Simulation summary

1. H2* + F* → HF* + H* over Ir(211) at an F precoverage of 14.6 per nm², 1.09 nm² cell: rev-vdW-DF2 (remark: this method missed its lab check on clean surfaces' barriers; the layer has a lower arrangement that the search missed; the layer rearranges into a higher form than its reference, and a lower one may exist; the clean surface's value is doubtful; the clean surface was searched harder than the layer; it binds differently on the clean surface; the top lies below the separated reactants or products) energy of the transition state less that on the clean surface, both relative to the gas 1.30 eV
2. reaction Rh(EtCp)(cod)* → Rh(cyclo[C(CHCH3)CHCHCHCH])(cod)* + H* on Rh(111) precovered with 5.7 NH per nm², 1.57 nm² cell, cod: 1,5-cyclooctadiene: optB88-vdW//rev-vdW-DF2 (remark: the same calculation in rev-vdW-DF2 missed its lab check on clean surfaces' barriers; it binds differently on the clean surface) energy of the transition state less that on the clean surface, both relative to the gas 1.37 eV